DFT results

In experiments on NaBO2 (R-3c), the formation enthalpy is -977 kJ/mol (298 K). DFT-r2SCAN predicts that sodium metaborate (NaBO2) (space group #14) has a formation energy of -2.43 eV per atom.